Relaxed structures from a DFT study of Zr at the coherent interface of Cu(111) with two sheets of h-BN

They can include metastable forms and reference structures, such as a clean host or a free molecule. Learned potentials proposed many of the starting structures, and made any amorphous part.

A periodic cell (B24Cu83N24Zr), relaxed in r2SCAN+rVV10 with the first 36 atoms held:
132
Lattice="7.5523 4.3603 0 -7.5523 4.3603 0 -1.2587 0.7267 21.7757" pbc="T T T"
B -1.233 2.163 15.722
B 1.284 2.163 15.722
N -2.492 2.89 15.715
N 0.026 2.89 15.715
N 2.543 2.89 15.715
B -5.009 4.343 15.722
B -2.492 4.343 15.722
B 0.026 4.343 15.722
B 2.543 4.343 15.722
B 5.06 4.344 15.722
N -6.268 5.07 15.715
N -3.751 5.07 15.715
N -1.233 5.07 15.715
N 1.284 5.07 15.715
N 3.802 5.07 15.715
N 6.319 5.07 15.715
B -3.751 6.523 15.722
B -1.233 6.523 15.722
B 1.284 6.523 15.722
B 3.802 6.523 15.722
N -2.491 7.25 15.715
N 0.026 7.25 15.715
N 2.543 7.25 15.715
B 0.026 8.704 15.722
Cu -2.492 2.89 18.837
Cu 0.026 2.89 18.837
Cu 2.543 2.89 18.837
Cu -6.268 5.07 18.837
Cu -3.751 5.07 18.837
Cu -1.233 5.07 18.837
Cu 1.284 5.07 18.837
Cu 3.802 5.07 18.837
Cu 6.319 5.07 18.837
Cu -2.491 7.25 18.837
Cu 0.026 7.25 18.837
Cu 2.543 7.25 18.837
Cu -2.499 2.894 1.129
Cu 0.021 2.893 1.128
Cu 2.536 2.893 1.128
Cu -6.274 5.073 1.13
Cu -3.758 5.073 1.131
Cu -1.242 5.071 1.127
Cu 1.276 5.076 1.127
Cu 3.796 5.076 1.127
Cu 6.314 5.072 1.128
Cu -2.501 7.254 1.127
Cu 0.019 7.254 1.128
Cu 2.536 7.255 1.131
Cu -1.241 2.167 3.171
Cu 1.278 2.165 3.178
Cu -5.017 4.347 3.183
Cu -2.502 4.348 3.179
Cu 0.018 4.347 3.173
Cu 2.535 4.348 3.17
Cu 5.053 4.348 3.173
Cu -3.759 6.527 3.177
Cu -1.242 6.527 3.17
Cu 1.276 6.529 3.177
Cu 3.792 6.529 3.179
Cu 0.02 8.707 3.178
Cu 0.02 1.439 5.226
Cu -6.272 3.622 5.233
Cu -3.761 3.622 5.234
Cu -1.245 3.621 5.218
Cu 1.278 3.616 5.217
Cu 3.793 3.618 5.218
Cu -5.016 5.797 5.233
Cu -2.502 5.8 5.226
Cu 0.02 5.803 5.218
Cu 2.535 5.803 5.226
Cu 5.05 5.804 5.218
Cu -1.236 7.982 5.217
Cu -1.254 0.724 7.256
Cu -5.021 2.908 7.302
Cu -2.509 2.899 7.264
Cu 0.002 2.9 7.256
Cu 2.532 2.889 7.26
Cu -6.269 5.07 7.302
Cu -3.772 5.07 7.302
Cu -1.234 5.086 7.255
Cu 1.277 5.063 7.254
Cu 3.787 5.062 7.255
Cu -2.49 7.259 7.253
Cu 0.02 7.259 7.26
Cu -1.242 2.167 9.315
Cu 1.247 2.228 9.291
Cu -2.441 4.346 9.291
Cu 0.013 4.348 9.303
Cu 2.531 4.354 9.314
Cu 5.049 4.351 9.303
Cu -1.249 6.528 9.314
Cu 1.234 6.476 9.289
Cu 3.824 6.476 9.291
Cu -3.736 6.59 9.289
Cu -0.05 8.702 9.291
Zr -5.021 4.349 9.833
N -5.01 4.343 12.318
N -1.235 2.163 12.549
B -2.49 2.888 12.54
B 0.021 2.893 12.548
B 2.542 2.893 12.54
N 2.542 4.342 12.548
B -6.292 5.083 12.492
B -3.729 5.083 12.49
B -1.23 5.072 12.548
B 1.283 5.065 12.547
B 3.801 5.065 12.548
B 6.314 5.072 12.548
N -1.233 6.524 12.548
B 0.022 7.249 12.54
B 2.542 7.224 12.49
B -2.489 7.253 12.548
N 1.282 2.164 12.558
N -2.491 4.343 12.557
N 0.025 4.343 12.558
N 5.06 4.343 12.559
N -3.75 6.524 12.556
N 1.283 6.522 12.556
N 3.801 6.522 12.557
N 0.023 8.704 12.558
Cu -1.232 2.162 20.863
Cu 1.284 2.164 20.863
Cu -5.01 4.343 20.863
Cu -2.491 4.343 20.862
Cu 0.025 4.345 20.862
Cu 2.541 4.345 20.862
Cu 5.059 4.342 20.862
Cu -3.753 6.523 20.862
Cu -1.235 6.524 20.862
Cu 1.283 6.525 20.862
Cu 3.803 6.523 20.862
Cu 0.024 8.703 20.863

A periodic cell (B24Cu83N24Zr), relaxed in r2SCAN+rVV10 with the first 36 atoms held:
132
Lattice="7.5523 4.3603 0 -7.5523 4.3603 0 -1.2587 0.7267 21.7757" pbc="T T T"
B -1.233 2.163 15.722
B 1.284 2.163 15.722
N -2.492 2.89 15.715
N 0.026 2.89 15.715
N 2.543 2.89 15.715
B -5.009 4.343 15.722
B -2.492 4.343 15.722
B 0.026 4.343 15.722
B 2.543 4.343 15.722
B 5.06 4.344 15.722
N -6.268 5.07 15.715
N -3.751 5.07 15.715
N -1.233 5.07 15.715
N 1.284 5.07 15.715
N 3.802 5.07 15.715
N 6.319 5.07 15.715
B -3.751 6.523 15.722
B -1.233 6.523 15.722
B 1.284 6.523 15.722
B 3.802 6.523 15.722
N -2.491 7.25 15.715
N 0.026 7.25 15.715
N 2.543 7.25 15.715
B 0.026 8.704 15.722
Cu -2.492 2.89 18.837
Cu 0.026 2.89 18.837
Cu 2.543 2.89 18.837
Cu -6.268 5.07 18.837
Cu -3.751 5.07 18.837
Cu -1.233 5.07 18.837
Cu 1.284 5.07 18.837
Cu 3.802 5.07 18.837
Cu 6.319 5.07 18.837
Cu -2.491 7.25 18.837
Cu 0.026 7.25 18.837
Cu 2.543 7.25 18.837
Cu -2.495 2.892 1.141
Cu 0.022 2.892 1.143
Cu 2.541 2.892 1.141
Cu -6.276 5.075 1.135
Cu -3.753 5.072 1.143
Cu -1.235 5.072 1.142
Cu 1.286 5.074 1.134
Cu 3.799 5.072 1.142
Cu 6.316 5.073 1.143
Cu -2.494 7.247 1.134
Cu 0.023 7.252 1.141
Cu 2.541 7.252 1.143
Cu -3.752 2.167 3.198
Cu -1.238 2.167 3.197
Cu 1.277 2.168 3.197
Cu -2.496 4.344 3.198
Cu 2.543 4.349 3.198
Cu 5.056 4.335 3.184
Cu -5.022 4.352 3.183
Cu 0.031 4.352 3.183
Cu -3.754 6.521 3.198
Cu -1.238 6.522 3.198
Cu 1.286 6.529 3.198
Cu 0.018 8.709 3.197
Cu -6.28 3.627 5.246
Cu -3.772 3.63 5.243
Cu -1.216 3.628 5.242
Cu 1.293 3.627 5.246
Cu 3.804 3.607 5.245
Cu -5.023 5.803 5.246
Cu 0.036 5.801 5.245
Cu 5.06 5.778 5.242
Cu -1.237 7.966 5.246
Cu 0.015 1.443 5.263
Cu -2.493 5.787 5.264
Cu 2.552 5.805 5.264
Cu 0.101 2.876 7.314
Cu 2.538 2.892 7.3
Cu 3.744 5.012 7.316
Cu 6.369 5.013 7.314
Cu -6.26 5.066 7.313
Cu -3.782 5.15 7.317
Cu 1.268 5.066 7.314
Cu -1.211 5.151 7.316
Cu 2.459 7.239 7.317
Cu -2.496 7.268 7.314
Cu 0.022 7.255 7.299
Zr -2.496 2.893 7.566
Cu -4.979 4.327 9.342
Cu -0.017 4.324 9.339
Cu 5.056 4.391 9.339
Cu 1.302 2.148 9.36
Cu -7.505 4.337 9.36
Cu 2.512 4.338 9.36
Cu 1.255 6.509 9.36
Cu -3.752 6.557 9.36
Cu -1.243 6.554 9.36
Cu -1.19 2.139 9.684
Cu -2.499 4.4 9.687
Cu 3.75 6.502 9.686
N -1.235 2.163 12.47
N 1.281 2.164 12.517
B -2.496 2.89 12.458
B 0.026 2.892 12.493
B 2.539 2.89 12.51
N -5.014 4.344 12.512
N -2.496 4.346 12.47
N 0.023 4.344 12.51
N 2.539 4.343 12.516
N 5.057 4.343 12.51
B -6.273 5.071 12.507
B -3.758 5.073 12.493
B -1.233 5.073 12.492
B 1.281 5.071 12.507
B 3.798 5.066 12.492
B 6.316 5.066 12.492
N -3.755 6.525 12.517
N -1.237 6.525 12.516
N 1.28 6.524 12.517
N 3.796 6.523 12.47
B -2.496 7.25 12.507
B 0.022 7.251 12.51
B 2.535 7.253 12.493
N 0.022 8.704 12.517
Cu -1.234 2.164 20.867
Cu 1.286 2.162 20.869
Cu -5.008 4.343 20.87
Cu -2.492 4.343 20.87
Cu 0.025 4.342 20.869
Cu 2.543 4.345 20.869
Cu 5.062 4.345 20.869
Cu -3.75 6.521 20.867
Cu -1.234 6.524 20.869
Cu 1.287 6.525 20.867
Cu 3.802 6.524 20.87
Cu 0.027 8.703 20.868

A periodic cell (B24Cu84N24Zr), relaxed in r2SCAN+rVV10 with the first 36 atoms held:
133
Lattice="7.5523 4.3603 0 -7.5523 4.3603 0 -1.2587 0.7267 21.7757" pbc="T T T"
B -1.233 2.163 15.722
B 1.284 2.163 15.722
N -2.492 2.89 15.715
N 0.026 2.89 15.715
N 2.543 2.89 15.715
B -5.009 4.343 15.722
B -2.492 4.343 15.722
B 0.026 4.343 15.722
B 2.543 4.343 15.722
B 5.06 4.344 15.722
N -6.268 5.07 15.715
N -3.751 5.07 15.715
N -1.233 5.07 15.715
N 1.284 5.07 15.715
N 3.802 5.07 15.715
N 6.319 5.07 15.715
B -3.751 6.523 15.722
B -1.233 6.523 15.722
B 1.284 6.523 15.722
B 3.802 6.523 15.722
N -2.491 7.25 15.715
N 0.026 7.25 15.715
N 2.543 7.25 15.715
B 0.026 8.704 15.722
Cu -2.492 2.89 18.837
Cu 0.026 2.89 18.837
Cu 2.543 2.89 18.837
Cu -6.268 5.07 18.837
Cu -3.751 5.07 18.837
Cu -1.233 5.07 18.837
Cu 1.284 5.07 18.837
Cu 3.802 5.07 18.837
Cu 6.319 5.07 18.837
Cu -2.491 7.25 18.837
Cu 0.026 7.25 18.837
Cu 2.543 7.25 18.837
Cu -2.507 2.875 1.107
Cu 0.004 2.879 1.105
Cu 2.519 2.881 1.101
Cu -6.284 5.062 1.106
Cu -3.77 5.058 1.098
Cu -1.253 5.064 1.096
Cu 1.265 5.065 1.102
Cu 3.785 5.058 1.105
Cu 6.305 5.059 1.108
Cu -2.51 7.244 1.099
Cu 0.012 7.243 1.106
Cu 2.528 7.239 1.106
Cu 1.252 2.148 3.144
Cu -5.029 4.328 3.138
Cu -2.516 4.323 3.126
Cu -0.007 4.331 3.127
Cu 2.51 4.331 3.135
Cu 5.039 4.329 3.142
Cu -3.78 6.512 3.12
Cu -1.256 6.514 3.128
Cu 1.265 6.512 3.146
Cu 3.78 6.499 3.146
Cu 0.011 8.692 3.149
Cu -1.256 2.137 3.153
Cu -2.521 5.778 5.134
Cu -0.002 1.405 5.217
Cu -3.775 3.582 5.166
Cu -1.271 3.577 5.163
Cu 1.227 3.602 5.164
Cu 3.766 3.604 5.151
Cu -5.044 5.778 5.163
Cu -0.004 5.785 5.162
Cu 2.51 5.773 5.194
Cu 5.034 5.763 5.212
Cu -1.25 7.966 5.17
Cu 1.274 7.966 5.19
Cu 2.469 2.894 7.144
Cu -3.778 5.034 7.149
Cu -1.275 5.015 7.145
Cu -2.528 7.232 7.139
Cu -2.541 2.864 7.235
Cu -0.038 2.856 7.224
Cu 1.223 5.042 7.215
Cu 3.755 5.035 7.24
Cu 2.522 7.224 7.224
Cu 0.023 7.26 7.201
Cu -6.3 5.049 7.277
Cu 6.289 5.021 7.302
Cu -1.205 6.448 9.061
Cu -3.922 6.495 9.058
Cu 1.31 6.451 9.243
Cu -1.316 2.188 9.286
Cu 1.218 2.197 9.254
Cu 4.94 4.246 9.293
Cu -4.986 4.298 9.263
Cu -0.023 4.317 9.276
Cu 2.479 4.319 9.264
Cu -2.533 4.363 9.262
Cu 3.782 6.484 9.295
Zr -0.019 8.659 9.815
Cu -2.566 6.434 10.851
N -7.481 4.379 12.391
B -6.197 5.12 12.533
B -1.198 0.766 12.597
N -3.7 2.204 12.631
N -1.18 2.206 12.633
N 1.339 2.203 12.607
B -4.954 2.927 12.601
B 0.078 2.932 12.602
B 2.588 2.937 12.649
N -4.959 4.382 12.635
N 0.08 4.381 12.64
N 2.597 4.382 12.641
B 1.338 5.105 12.615
N 1.337 6.561 12.614
B 0.086 7.271 12.599
B -2.442 2.927 12.659
N -2.438 4.377 12.735
B -3.7 5.095 12.707
B -1.174 5.094 12.717
B 3.85 5.117 12.665
N -3.695 6.562 12.723
N 5.114 4.4 12.751
N -1.176 6.562 12.754
B -2.434 7.315 12.785
Cu 1.276 2.157 20.848
Cu -5.013 4.335 20.85
Cu -2.499 4.338 20.849
Cu 0.016 4.339 20.85
Cu 2.535 4.337 20.849
Cu 5.054 4.337 20.85
Cu -3.759 6.518 20.847
Cu -1.24 6.52 20.849
Cu 1.279 6.517 20.85
Cu -1.239 2.158 20.85
Cu 3.797 6.515 20.851
Cu 0.021 8.698 20.851

A periodic cell (B24Cu84N24Zr), relaxed in r2SCAN+rVV10 with the first 36 atoms held:
133
Lattice="7.5523 4.3603 0 -7.5523 4.3603 0 -1.2587 0.7267 21.7757" pbc="T T T"
B -1.233 2.163 15.722
B 1.284 2.163 15.722
N -2.492 2.89 15.715
N 0.026 2.89 15.715
N 2.543 2.89 15.715
B -5.009 4.343 15.722
B -2.492 4.343 15.722
B 0.026 4.343 15.722
B 2.543 4.343 15.722
B 5.06 4.344 15.722
N -6.268 5.07 15.715
N -3.751 5.07 15.715
N -1.233 5.07 15.715
N 1.284 5.07 15.715
N 3.802 5.07 15.715
N 6.319 5.07 15.715
B -3.751 6.523 15.722
B -1.233 6.523 15.722
B 1.284 6.523 15.722
B 3.802 6.523 15.722
N -2.491 7.25 15.715
N 0.026 7.25 15.715
N 2.543 7.25 15.715
B 0.026 8.704 15.722
Cu -2.492 2.89 18.837
Cu 0.026 2.89 18.837
Cu 2.543 2.89 18.837
Cu -6.268 5.07 18.837
Cu -3.751 5.07 18.837
Cu -1.233 5.07 18.837
Cu 1.284 5.07 18.837
Cu 3.802 5.07 18.837
Cu 6.319 5.07 18.837
Cu -2.491 7.25 18.837
Cu 0.026 7.25 18.837
Cu 2.543 7.25 18.837
Cu -2.509 2.904 1.103
Cu 0.007 2.897 1.097
Cu 2.521 2.896 1.103
Cu -6.293 5.079 1.106
Cu -3.767 5.08 1.097
Cu -1.254 5.085 1.106
Cu 1.264 5.082 1.099
Cu 3.777 5.083 1.093
Cu 6.299 5.082 1.108
Cu -2.514 7.26 1.108
Cu 0 7.263 1.108
Cu 2.522 7.26 1.099
Cu -1.256 2.179 3.142
Cu 1.25 2.166 3.145
Cu -5.035 4.358 3.122
Cu -2.514 4.368 3.145
Cu -0.002 4.355 3.122
Cu 2.51 4.356 3.127
Cu 5.021 4.364 3.127
Cu -3.777 6.532 3.142
Cu 1.248 6.543 3.13
Cu 3.772 6.542 3.127
Cu -1.268 6.546 3.157
Cu -0.013 8.719 3.157
Cu 2.498 5.82 5.146
Cu -0.018 1.447 5.218
Cu -2.528 1.466 5.156
Cu -6.301 3.642 5.17
Cu -3.772 3.647 5.153
Cu -1.248 3.638 5.171
Cu 1.244 3.616 5.153
Cu 3.756 3.629 5.156
Cu -5.038 5.795 5.171
Cu -2.525 5.825 5.218
Cu -0.015 5.809 5.17
Cu -1.303 8.014 5.2
Cu 3.764 5.089 7.15
Cu -4.996 2.907 7.169
Cu -2.514 2.934 7.164
Cu 2.49 2.882 7.164
Cu -1.327 5.045 7.245
Cu 1.273 5.045 7.169
Cu -6.296 5.159 7.245
Cu -1.326 0.818 7.276
Cu -0.011 2.933 7.253
Cu -3.809 5.075 7.253
Cu -2.635 7.272 7.276
Zr -0.037 7.283 7.511
Cu -3.725 2.257 9.099
Cu 2.471 4.269 9.099
Cu -1.265 2.228 9.305
Cu 1.219 2.176 9.29
Cu -5.103 4.342 9.265
Cu -2.539 4.388 9.29
Cu -0.023 4.42 9.265
Cu 5.007 4.371 9.303
Cu -3.825 6.513 9.305
Cu -7.588 4.403 9.643
Cu -1.319 6.542 9.643
Cu 1.355 6.479 9.563
Cu 3.275 5.37 10.894
N -1.171 2.126 12.627
N 1.348 2.128 12.593
B 2.605 2.842 12.649
B -2.421 2.858 12.649
B 0.088 2.853 12.589
N -7.464 4.309 12.582
N -4.947 4.307 12.611
N -2.431 4.304 12.593
N 0.087 4.305 12.611
B -6.204 5.035 12.575
B -3.688 5.032 12.589
B -1.172 5.03 12.575
N -3.689 6.486 12.628
N -1.173 6.484 12.583
B 0.084 7.215 12.599
B -1.167 0.674 12.652
B -4.955 2.864 12.687
B 1.333 5.034 12.688
N 1.341 6.489 12.685
B -2.429 7.209 12.652
N 2.606 4.306 12.757
N 5.137 4.297 12.775
B 3.887 5.019 12.846
N 3.864 6.486 12.757
Cu -1.243 2.165 20.848
Cu 1.273 2.166 20.849
Cu -5.019 4.346 20.848
Cu 0.018 4.349 20.848
Cu 2.535 4.346 20.85
Cu -2.501 4.351 20.849
Cu -3.758 6.53 20.848
Cu 1.274 6.529 20.845
Cu 3.795 6.528 20.85
Cu 5.051 4.348 20.852
Cu -1.242 6.53 20.851
Cu 0.015 8.707 20.851

A slab (B24Cu83N24Zr), relaxed in r2SCAN+rVV10 with the first 36 atoms held:
132
Lattice="7.5523 4.3603 0 -7.5523 4.3603 0 0 0 31.69" pbc="T T F"
B -1.234 2.165 9.799
B 1.283 2.165 9.799
N -2.493 2.891 9.792
N 0.024 2.891 9.792
N 2.542 2.891 9.792
B -5.011 4.345 9.799
B -2.493 4.345 9.799
B 0.024 4.345 9.799
B 2.542 4.345 9.799
B 5.059 4.345 9.799
N -6.269 5.071 9.792
N -3.752 5.072 9.792
N -1.234 5.072 9.792
N 1.283 5.072 9.792
N 3.801 5.072 9.792
N 6.318 5.072 9.792
B -3.752 6.525 9.799
B -1.234 6.525 9.799
B 1.283 6.525 9.799
B 3.801 6.525 9.799
N -2.493 7.251 9.792
N 0.024 7.252 9.792
N 2.542 7.252 9.792
B 0.024 8.705 9.799
Cu -2.493 2.891 12.914
Cu 0.024 2.891 12.914
Cu 2.542 2.891 12.914
Cu -6.269 5.071 12.914
Cu -3.752 5.072 12.914
Cu -1.234 5.072 12.914
Cu 1.283 5.072 12.914
Cu 3.801 5.072 12.914
Cu 6.318 5.072 12.914
Cu -2.493 7.251 12.914
Cu 0.024 7.252 12.914
Cu 2.542 7.252 12.914
B -1.233 0.713 6.503
N -3.751 2.167 6.5
N -1.233 2.167 6.5
N 1.284 2.167 6.5
B -5.009 2.894 6.503
B -2.492 2.894 6.503
B 0.026 2.894 6.503
B 2.543 2.893 6.503
N -7.527 4.347 6.5
N -5.009 4.347 6.5
N -2.492 4.347 6.5
N 0.026 4.347 6.5
N 2.543 4.347 6.5
N 5.061 4.347 6.5
B -6.268 5.074 6.503
B -3.751 5.074 6.503
B -1.233 5.074 6.503
B 1.284 5.074 6.503
B 3.802 5.074 6.503
N -3.751 6.527 6.5
N -1.233 6.527 6.5
N 1.284 6.527 6.5
B -2.492 7.254 6.503
B 0.026 7.254 6.503
Cu -3.75 2.165 14.948
Cu -1.233 2.164 14.947
Cu 1.283 2.166 14.947
Cu -5.01 4.344 14.947
Cu -2.492 4.343 14.947
Cu 0.025 4.347 14.948
Cu 2.541 4.346 14.947
Cu 5.057 4.344 14.947
Cu -3.754 6.524 14.948
Cu -1.236 6.524 14.948
Cu 1.283 6.527 14.947
Cu 0.024 8.705 14.948
Cu -2.486 1.439 16.997
Cu 0.03 1.441 17.001
Cu -6.264 3.623 17.001
Cu -3.747 3.622 16.998
Cu -1.227 3.621 16.997
Cu 1.288 3.621 16.998
Cu 3.803 3.62 16.997
Cu -5.007 5.801 17.001
Cu -2.49 5.8 16.997
Cu 0.028 5.805 16.997
Cu 2.547 5.804 16.997
Cu -1.229 7.982 16.999
Cu -2.487 2.895 19.049
Cu 1.289 5.076 19.049
Cu -1.227 0.715 19.059
Cu -5.005 2.896 19.058
Cu 0.031 2.894 19.057
Cu 2.546 2.893 19.058
Cu -6.264 5.075 19.064
Cu -3.749 5.075 19.058
Cu -1.229 5.075 19.051
Cu 3.806 5.075 19.051
Cu -2.488 7.255 19.05
Cu 0.031 7.257 19.059
Cu -3.748 2.17 21.107
Cu -1.228 2.168 21.117
Cu 1.287 2.165 21.123
Cu -7.521 4.349 21.124
Cu -5.008 4.349 21.123
Cu -2.492 4.349 21.106
Cu 0.031 4.346 21.107
Cu 2.546 4.344 21.106
Cu 5.068 4.349 21.107
Cu -3.748 6.528 21.116
Cu -1.227 6.531 21.107
Cu 1.289 6.53 21.117
Cu 0.041 1.439 23.205
Cu -2.495 1.452 23.156
Cu -6.261 3.633 23.204
Cu -3.749 3.627 23.16
Cu -1.239 3.626 23.155
Cu 1.291 3.617 23.16
Cu 3.821 3.628 23.157
Cu -5.01 5.799 23.205
Cu -2.475 5.812 23.157
Cu 0.035 5.79 23.156
Cu 2.546 5.791 23.154
Cu -1.221 7.987 23.164
Cu -2.479 2.894 25.227
Cu 0.002 2.966 25.208
Cu 2.579 2.965 25.211
Cu -3.67 5.068 25.211
Cu -1.226 5.078 25.218
Cu 1.292 5.083 25.227
Cu 3.81 5.076 25.218
Cu 6.254 5.072 25.211
Cu -0.008 7.197 25.211
Cu 2.595 7.196 25.208
Cu -2.49 7.254 25.227
Zr -6.261 5.077 25.655

A slab (B24Cu83N24Zr), relaxed in r2SCAN+rVV10 with the first 36 atoms held:
132
Lattice="7.5523 4.3603 0 -7.5523 4.3603 0 0 0 31.69" pbc="T T F"
B -1.234 2.165 9.799
B 1.283 2.165 9.799
N -2.493 2.891 9.792
N 0.024 2.891 9.792
N 2.542 2.891 9.792
B -5.011 4.345 9.799
B -2.493 4.345 9.799
B 0.024 4.345 9.799
B 2.542 4.345 9.799
B 5.059 4.345 9.799
N -6.269 5.071 9.792
N -3.752 5.072 9.792
N -1.234 5.072 9.792
N 1.283 5.072 9.792
N 3.801 5.072 9.792
N 6.318 5.072 9.792
B -3.752 6.525 9.799
B -1.234 6.525 9.799
B 1.283 6.525 9.799
B 3.801 6.525 9.799
N -2.493 7.251 9.792
N 0.024 7.252 9.792
N 2.542 7.252 9.792
B 0.024 8.705 9.799
Cu -2.493 2.891 12.914
Cu 0.024 2.891 12.914
Cu 2.542 2.891 12.914
Cu -6.269 5.071 12.914
Cu -3.752 5.072 12.914
Cu -1.234 5.072 12.914
Cu 1.283 5.072 12.914
Cu 3.801 5.072 12.914
Cu 6.318 5.072 12.914
Cu -2.493 7.251 12.914
Cu 0.024 7.252 12.914
Cu 2.542 7.252 12.914
B -1.225 0.716 6.492
N -3.742 2.17 6.489
N -1.225 2.17 6.489
N 1.293 2.17 6.489
B -5.001 2.896 6.492
B -2.484 2.896 6.492
B 0.034 2.896 6.492
B 2.551 2.896 6.492
N -7.518 4.35 6.489
N -5.001 4.35 6.489
N -2.484 4.35 6.489
N 0.034 4.35 6.489
N 2.551 4.35 6.489
N 5.069 4.35 6.489
B -6.26 5.076 6.492
B -3.742 5.077 6.492
B -1.225 5.077 6.492
B 1.293 5.077 6.492
B 3.81 5.077 6.492
N -3.742 6.53 6.489
N -1.225 6.53 6.489
N 1.293 6.53 6.489
B -2.484 7.257 6.492
B 0.034 7.257 6.492
Cu -3.753 2.166 14.95
Cu -1.237 2.166 14.947
Cu 1.284 2.165 14.948
Cu -5.011 4.344 14.95
Cu -2.495 4.345 14.949
Cu 0.023 4.345 14.948
Cu 2.541 4.347 14.948
Cu 5.059 4.346 14.948
Cu -3.752 6.523 14.947
Cu -1.236 6.525 14.948
Cu 1.284 6.526 14.947
Cu 0.025 8.704 14.948
Cu -2.491 1.441 17
Cu 0.023 1.443 16.993
Cu -6.266 3.621 17.001
Cu -3.749 3.621 17
Cu -1.232 3.621 17.001
Cu 1.285 3.621 17
Cu 3.803 3.617 16.993
Cu -5.008 5.801 17.001
Cu -2.491 5.801 17.001
Cu 0.031 5.804 16.994
Cu 2.545 5.802 17.001
Cu -1.232 7.981 17
Cu -6.274 5.081 19.046
Cu -1.223 5.08 19.044
Cu 3.805 5.066 19.046
Cu -1.234 0.719 19.06
Cu -5.005 2.896 19.06
Cu -2.492 2.897 19.061
Cu 0.022 2.898 19.06
Cu 2.547 2.891 19.06
Cu -3.748 5.073 19.061
Cu 1.29 5.079 19.058
Cu -2.49 7.25 19.06
Cu 0.032 7.258 19.058
Cu -1.243 2.174 21.131
Cu 1.272 2.17 21.11
Cu 2.546 4.335 21.11
Cu 5.056 4.337 21.11
Cu -7.537 4.357 21.11
Cu -5.028 4.358 21.113
Cu -2.472 4.36 21.112
Cu 0.037 4.357 21.11
Cu -3.75 6.517 21.131
Cu -1.22 6.533 21.11
Cu 1.293 6.534 21.13
Cu 3.801 6.508 21.112
Cu 0.042 1.435 23.183
Cu 2.52 1.521 23.189
Cu -1.15 3.61 23.187
Cu 1.287 3.625 23.167
Cu 3.804 3.64 23.183
Cu 2.491 5.744 23.186
Cu 5.117 5.743 23.188
Cu 0.015 5.796 23.181
Cu -2.461 5.88 23.188
Cu -1.229 7.984 23.167
Cu 1.208 7.967 23.186
Zr -3.747 3.624 23.449
Cu -1.203 0.705 25.239
Cu 0.053 2.877 25.239
Cu 2.549 2.927 25.24
Cu 5.059 2.929 25.238
Cu -6.226 5.053 25.223
Cu -1.269 5.055 25.225
Cu 1.256 5.065 25.238
Cu 3.803 5.123 25.223
Cu 0.002 7.237 25.238
Cu -2.434 2.867 25.559
Cu -3.747 5.14 25.559
Cu 2.488 7.224 25.553
